Computed values

With r2SCAN, we obtain for La4PtS7 (space group C2/m) a La 5d partial density of states at the Fermi level per eV per La atom of 0.024, a La 4f partial density of states at the Fermi level per eV per La atom of 0.016, a Pt 5d partial density of states at the Fermi level per eV per Pt atom of 0.84 and a S 3p partial density of states at the Fermi level per eV per S atom of 0.16.
With r2SCAN, we obtain for KPb2F5 (space group Cmcm) a number of electrons in occupied 3p states per K atom of 6.0, a barycentre of the filled part of the K 3p band referenced to the valence band edge Ev of -11.32 eV, a number of electrons in occupied 6s states per Pb atom of 1.9, a barycentre of the filled part of the Pb 6s band referenced to the valence band edge Ev of -5.05 eV, a number of electrons in occupied 6p states per Pb atom of 0.7 and a barycentre of the filled part of the Pb 6p band referenced to the valence band edge Ev of -3.60 eV.
Calculations on LaAuAs2 (space group Pnma) with r2SCAN yield a formation energy from the elements of -0.93 eV atom⁻¹.
Calculations on BaC8 (space group Fddd) with r2SCAN yield a CIE L* of 81, a colour parameter a* of -1, a b* value of 7 and a C* value in CIELAB color space of 7.
Calculations on La3Ga2 (space group C2/c) with r2SCAN yield a formation energy from the elements of -0.58 eV atom⁻¹.
With r2SCAN, we obtain for SrCoAl4 (space group Pmma) a number of electrons in occupied 3d states per Co atom of 8.1, an occupied Co 3d band center relative to the Fermi level of -1.63 eV, a number of electrons in occupied 3p states per Al atom of 2.3 and an occupied Al 3p band center relative to the Fermi level of -3.01 eV.
Calculations on Ca3Al2Si4 (space group C2/m) with r2SCAN yield a formation energy from the elements of -0.44 eV atom⁻¹.
Calculations on SrCaMg2 (space group Fm-3m) with r2SCAN yield an elastic stiffness C11 of 31.0 GPa, an elastic stiffness C12 of 19.6 GPa and an elastic stiffness C44 of 23.4 GPa.